First-principles data

4H-SiC, vanadium on the silicon site next to beryllium on the silicon site, 4H polytype, charge 0, spin 1/2, on the hexagonal site of Si and the quasi-cubic site of Si, about C1 symmetry, nucleus: C with 3 Si at 1.86 Å, with the most spin | r²SCAN on HSE06 geometries (remark: in a test radical the isotropic part was over 25% off the all-electron value) | ¹³C Fermi contact term a: 102 MHz | ¹³C anisotropic hyperfine parameter b (A∥ = a + 2b): 49.9 MHz